First-principles data

orthorhombic MgMnBO4 (Ccc2) by PBE+U → maximum spin magnetic moment on a single atom 3.840 Bohr magnetons
Ta3Ni2Zn (Fd-3m) by DFT-PBE → maximum spin magnetic moment on a single atom 0.000 Bohr magnetons
tetragonal Ba2BiVO6 (P4/mmm) by DFT-HSE06 → maximum spin magnetic moment on a single atom 0.782 Bohr magnetons
tetragonal manganese niobate (MnNb2O6) (P4_2/mnm), +1.6% uniaxial strain along [110] by LDA+U → maximum spin magnetic moment on a single atom 4.498 Bohr magnetons
triclinic Ca4NiFe8O17 (P1) by DFT-r2SCAN → maximum spin magnetic moment on a single atom 4.100 Bohr magnetons
cubic MgMnSc4Se8 (F-43m) by DFT-PBEsol → maximum spin magnetic moment on a single atom 4.067 Bohr magnetons
Rb3Mn2O2F7 (C2/c) by PBE+U → maximum spin magnetic moment on a single atom 2.820 Bohr magnetons
rhombohedral LaBi2FeO6 (R3), at 5 GPa by LAK → maximum spin magnetic moment on a single atom 4.114 Bohr magnetons
hexagonal GaVO2Se2 (P-6m2), on the lattice of InVO2Se2 by DFT (LDA) → maximum spin magnetic moment on a single atom 0.000 Bohr magnetons
triclinic Li4Ti3Cr2O12 (P-1) by PBE+U → maximum spin magnetic moment on a single atom 2.170 Bohr magnetons
vanadium ditelluride (VTe2), sheet by DFT-PBE → maximum spin magnetic moment on a single atom 0.965 Bohr magnetons
tetragonal ordered W1.2Mo0.8Ni (P4_2/mnm) by DFT-PBE → maximum spin magnetic moment on a single atom 0.000 Bohr magnetons
orthorhombic iron(II) sulfide (FeS) (Cmme), on the lattice of FeSe by DFT (LDA) → maximum spin magnetic moment on a single atom 0.933 Bohr magnetons [experiment: unstrained FeS (hexagonal): ordered moment = 4 μB (for Fe, neutron diffraction)]
trigonal Ba3Sr2V4O15 (P-3m1) by DFT-r2SCAN → maximum spin magnetic moment on a single atom 0.000 Bohr magnetons
Cs2CrVF10 (Pmc21) by DFT-r2SCAN → maximum spin magnetic moment on a single atom 2.040 Bohr magnetons
rhombohedral Ni3CuSnP10 (R3m) by DFT-PBE → maximum spin magnetic moment on a single atom 0.000 Bohr magnetons